{"formula": "amorphous Si3N4 with 4.3 NH2 and 4.3 NH per nm², carrying the product of Ru(PhEt)(Et-chd) → Ru(PhEt)* + Et-chd", "case": "H2 adsorbed, lateral cell area 1.16 nm², under 10 Pa of gas", "xc": "transition-state theory on r2SCAN+rVV10", "remark": "not checked against measurements; includes a rearrangement of the surface; one patch of a glass that a learned potential made; the precursor's own reaction is doubtful; the reference surface relaxed to a lower form; the slab has a lower form", "log10 of the equilibrium fractional coverage by the intact molecule, ignoring reactions (250 °C)": -6.1}
{"formula": "bare W(110)", "case": "bis(diethylamino)silane adsorbed on a full inhibitor layer of aniline (bound by aniline → C6H6N* + ½ H2; 2.7 per nm²), 1.48 nm² cell", "xc": "r2SCAN+rVV10", "remark": "not checked against measurements", "molecular adsorption energy (negative if bound) [eV]": -0.87}
{"formula": "a-SiO₂ with an OH site density of 4.1 sites/nm²", "case": "bis(ethylcyclopentadienyl)ruthenium adsorbed on a full inhibitor layer of (dimethylamino)dimethyl(octyl)silane (bound by SiMe2(nOct)(NMe2) + H* → SiC10H23* + C2H7N; 2.8 per nm²), lateral cell area 1.45 nm², under 10 Pa of gas", "xc": "transition-state theory on r2SCAN+rVV10", "remark": "not checked against measurements; one patch of a glass that a learned potential made; the slab has a lower form; with estimated vibrations", "log10 of the equilibrium fractional coverage by the intact molecule, ignoring reactions (250 °C)": -4.8}
{"formula": "clean (0001) surface of ruthenium", "case": "reaction HfCp2Me2 → C12H15Hf* + H* (by C-H scission; HfCp2Me2 = bis(cyclopentadienyl)dimethylhafnium) at a full inhibitor layer of acetylacetone (enol) (bound by Hacac → C5H7O2* + ½ H2; 2.5 per nm²), lateral cell area 1.57 nm², under 10 Pa of gas", "xc": "transition-state theory on r2SCAN+rVV10", "remark": "not checked against measurements; assumes that the H is carried off; the inhibitors move aside, over an unknown barrier; with estimated vibrations", "log10 of the net rate per site in s⁻¹, ignoring competing reactions (150 °C)": -9.1, "log10 of the net rate per site in s⁻¹, ignoring competing reactions (250 °C)": -8.1, "log10 of the net rate per site in s⁻¹, ignoring competing reactions (350 °C)": -7.3}
{"formula": "hydroxylated monoclinic HfO2(-111), with 2.3 terminal OH and 2.3 bridging OH per nm²", "case": "reaction Ru(dmbd)(CO)3 → Ru(dmbd)(CO)2* + CO (Ru(dmbd)(CO)3 = tricarbonyl(2,3-dimethylbutadiene)ruthenium), 1.31 nm² cell, gas at 10 Pa", "xc": "transition-state theory on optB88-vdW//r2SCAN+rVV10", "remark": "r2SCAN+rVV10 missed its lab check on sticking probabilities; with estimated vibrations", "log10 of the net rate per site in s⁻¹, ignoring competing reactions (150 °C)": -6.4, "log10 of the net rate per site in s⁻¹, ignoring competing reactions (250 °C)": -5.5, "log10 of the net rate per site in s⁻¹, ignoring competing reactions (350 °C)": -4.8, "log10 of the net rate per site in s⁻¹, ignoring competing reactions (450 °C)": -4.3}
{"formula": "bare Mo(110)", "case": "reaction Mo(CO)6 → Mo(CO)6* (between the inhibitors) at a full inhibitor layer of iodoethane (bound by EtI → C2H5* + I*; 2.6 per nm²), less one molecule per cell,, 1.54 nm² cell", "xc": "optB88-vdW//r2SCAN+rVV10", "remark": "not checked against measurements; the inhibitors move aside, over an unknown barrier", "reaction energy (from the separated reactants to the adsorbed products) [eV]": -3.53}
{"formula": "θ-phase TaN(0001) capped by one monolayer of NH in the next N positions", "case": "tetrakis(dimethylamido)hafnium adsorbed, cell footprint 0.89 nm²", "xc": "r2SCAN+rVV10", "remark": "a structure isn't fully relaxed", "change in the cell's dipole moment on adsorption (positive if its positive end points outward) [e Å]": -0.01, "change in work function on adsorption [eV]": 0.04, "zero-point correction to the adsorption energy [eV]": 0.04, "harmonic entropy of adsorption (250 °C, 1 bar) [J/(mol K)]": -224}
{"formula": "amorphous MoO3 with 4.1 OH per nm² (a model of molybdenum's native oxide)", "case": "reaction O-H* + MoO2Cl2 → O-MoO2Cl* + HCl at a full inhibitor layer of ethanol (bound by EtOH + OH* → C2H5O* + H2O; 3.4 per nm²), less one molecule per cell,, 1.46 nm² cell", "xc": "HSE06-D3(BJ)//r2SCAN+rVV10", "remark": "not checked against measurements; from a constrained structure, not a true saddle; one patch of a glass that a learned potential made", "transition-state energy (relative to the separated reactants) [eV]": 0.11, "activation barrier (from the adsorbed state) [eV]": 0.82, "shift of the transition-state energy by the inhibitor (inhibited less uninhibited surface, each at its best site) [eV]": -0.15}
{"formula": "amorphous TiO2 with 4.1 OH per nm², carrying the product of O-H* + Mo(NtBu)2(NMe2)2 → O-Mo(NtBu)2(NMe2)* + HNMe2", "case": "H2 adsorbed, 1.46 nm² cell, gas at 10 Pa", "xc": "transition-state theory on rev-vdW-DF2//r2SCAN+rVV10", "remark": "not checked against measurements; one patch of a glass that a learned potential made; the precursor's own reaction is doubtful", "log10 of the equilibrium fractional coverage by the intact molecule, ignoring reactions (250 °C)": -8.9}
{"formula": "amorphous WO₃ surface bearing 4.1 OH groups per square nanometer, a model of the native oxide on W metal", "case": "reaction O-H* + Mo(MeCp)(CO)2(NO) → O-Mo(CO)2(NO)* + MeCpH (Mo(MeCp)(CO)2(NO) = dicarbonyl(methylcyclopentadienyl)(nitrosyl)molybdenum), cell footprint 1.46 nm²", "xc": "optB88-vdW//r2SCAN+rVV10", "remark": "not checked against measurements; one patch of a glass that a learned potential made", "reaction energy (from the separated reactants to the adsorbed products) [eV]": -0.83, "reaction energy (from the separated reactants to the separated products) [eV]": -0.01, "desorption energy of the gaseous product [eV]": 0.81}
{"formula": "bare TiN(100)", "case": "reaction Ir(acac)3 → IrC5H7O2* + C5H7O2* + C5H7O2* (in which further bonds part too; Ir(acac)3 = tris(acetylacetonato)iridium), 1.78 nm² cell", "xc": "rev-vdW-DF2//r2SCAN+rVV10", "remark": "not checked against measurements; other bonds change too", "reaction energy (from the separated reactants to the adsorbed products, with the surface annealed) [eV]": -4.76}
{"formula": "clean (111) surface of copper", "case": "reaction TiBr4 → TiBr3* + Br* at a full inhibitor layer of aniline (bound by aniline → C6H6N* + ½ H2; 5.4 per nm²), lateral cell area 1.48 nm², under 10 Pa of gas", "xc": "transition-state theory on rev-vdW-DF2//r2SCAN+rVV10", "remark": "not checked against measurements; a surface atom is drawn up, over an unknown barrier; from a constrained structure, not a true saddle; the inhibitors move aside, over an unknown barrier; the top may be a constrained point on the way into the layer; the top of the way in, as none of the reaction's own was located; with estimated vibrations", "Arrhenius activation energy of the reaction from the adsorbed state (400 °C) [eV]": 3.02, "log10 of the rate constant of the reaction from the adsorbed state in s⁻¹ (400 °C)": -9.5, "log10 of the forward rate per site in s⁻¹, ignoring the reverse reaction (400 °C)": -20.4}